Calculated properties

| formula | symmetry | system | theory | remark | result |
|---|---|---|---|---|---|
| ErFe2Si2 | I4/mmm, No. 139 | (100) face, 3.9-Å-thick slab | MACE-MPA-0 (machine-learned potential) | - | γ_surf 2.03 J/m² |
| Sc3RhIn3Sn2 | P-62m | (10-10) surface, 6.3 Å film | rev-vdW-DF2 | - | electronic density of states near the Fermi level (within about 0.2 eV) 0.765 states/eV per atom |
| rock salt yttrium(III) nitride | Fm-3m, No. 225 | C substituting for N, 1 of 16 replaced | PBEsol | doubtful: the moment doesn't fit the electron count, so bands are partly filled on this k-mesh | total spin magnetic moment of the cell 0.778 μ_B; largest atomic spin magnetic moment 0.268 μ_B |
| CoVO4 | C2/m, No. 12 | - | PBEsol | doubtful | directionally averaged hole effective mass (harmonic mean) 0.704 mₑ |
| YAl3N4 | Pm-3m, No. 221 | - | PBEsol | doubtful: the cell and its end members may not have kept one structure | ΔE_mix vs. Fm-3m YN and Fm-3m AlN 430.8 meV atom⁻¹ |
| MgLa2PtO6 | P2_1/c, No. 14 | (010) face, 11.3-Å-thick slab | LDA | - | theoretical energy band gap 0.49 eV |
| Rh5Pd | P4/mmm, No. 123 | (110) face, 3.8-Å-thick slab | HSE06 | doubtful: it includes the strain energy of another functional's geometry | γ_surf 2.43 J/m² |
| ZrNi2Si | - | slab model of the (10-10) surface, thickness t ≈ 10 Å (ordered-cell indices), Ru substitution at the outermost Ni sites | PBEsol | - | vacuum work function 4.07 eV |